Computed values

We ran DFT-r2SCAN on ScZr4Se8 (scandium zirconium selenide) (space group R-3m, no. 166) and found that its elastic constant (C11) is 128 GPa, its elastic constant (C12) is 30.0 GPa, its elastic constant (C13) is 31.3 GPa, its elastic constant (C33) is 82.0 GPa, its elastic constant (C44) is 34.5 GPa and its elastic constant (C14) is -9.7 GPa.
We ran DFT-r2SCAN on CaIrZnSn (space group Amm2) and found that its elastic constant (C44) is 27.2 GPa, its elastic constant (C55) is 32.2 GPa and its elastic constant (C66) is 61.8 GPa.